Simulation summary

With r²SCAN, we obtain for an O vacancy with added 2 H near the interface of amorphous Al2O3 on amorphous SiO2 (2.6 Å into the amorphous Al2O3 from interface 1) (remark: one site in one model; the passivant doesn't stay bonded at the defect; includes a wider rearrangement of the stack; not checked against measurements) a H binding energy, positive when bound, referenced to 2 separate H_i 2.1 Å into a-Al2O3, E_F at mid-gap of a-Al2O3 of 2.46 eV.